Computed values

Si(100)-(2×1) with the dangling bond of each dimer atom saturated by H, band of the bend of SiH bonded to three Si (16 modes per cell), 1.2 nm² per periodic cell by DFT-PBEsol → intensity-weighted centroid of the harmonic frequencies 586 cm⁻¹